First-principles data

PBEsol ΔSCF on r²SCAN+rVV10 geometries predicts that a surface Rh atom (bonded to 9 Rh, and to N of the adsorbate; 0.2 Å above the adsorbate-free surface's top heavy atom; one of 2 alike) beside the adsorbed product of the step Hf(NMe2)4 → Hf(NMe2)3* + NMe2* on bare Rh(111) (coverage 1.01 per nm²) (remark: its lab check passed, but had no case like this; the product may have lower forms) has a Rh 3d5/2 core-level binding energy relative to EF (calibrated against one experimental peak) of 307.02 eV and a binding energy offset of the rhodium 3d5/2 photoemission peak from the substrate's own peak of -0.20 eV.